Computed values

[DFT (r2SCAN)] Na2BiInSe4 (P2/m), neutral Na vacancy (site 2 of 2), 32-atom cell, from the pure elements: formation energy = 3.03 eV
[PET-OMat-S (machine-learned potential)] BaAu2O2 (Fddd), La_{Ba} center, 1 out of 6: substitution energy = -0.97 eV
[hybrid DFT (HSE06)] Zn2SSe (Cm): lattice constant a = 6.809 Å, lattice constant b = 3.931 Å, lattice constant c = 19.44 Å
[PET-OMat-S (machine-learned potential)] (10-10)-oriented Ru5Rh surface (R32), 8.1 Å thin film: surface energy = 3.14 J/m2
[SCAN] Ti3FeAl3Si2 (P-62m): formation energy = -0.52 eV/atom
[vdW-DF2] (100)-oriented Ca2CdBi2 surface (Cmc21), 4.7 Å thin film (remark: doubtful: it includes the strain energy of another functional's geometry): surface energy = 0.55 J/m2
[HSE06+D3(BJ)] Ta2PTe7I2 (P1), widely separated impurity pair (remark: doubtful: it includes the strain energy of another functional's geometry): interaction energy of the pair (negative for attraction) = -0.590 eV
[DFT (PBEsol)] Fe5Co (P-1) (remark: doubtful: it relaxed to a cell whose proportions differ from the given one's by over 8%): bulk modulus = 202 GPa
[DFT (PBEsol)] (100)-oriented CsCuCoS2 surface (I-4m2), 5.7 Å thin film: work function = 3.57 eV
[HISS] Ca2MgPd3As4 (P-4m2), Pt_{Pd} center (4-fold site), 1 out of 12: density of states within about 0.4 eV of the Fermi level = 0.279 states/eV per atom
[hybrid DFT (HSE06)] (110)-oriented Pd4Te surface (P-421c), 7.6 Å thin film: work function = 4.60 eV
[MS-B86bl] C14 Mg2Lu (P63/mmc) (remark: doubtful: it includes the strain energy of another functional's geometry): formation energy = -0.02 eV/atom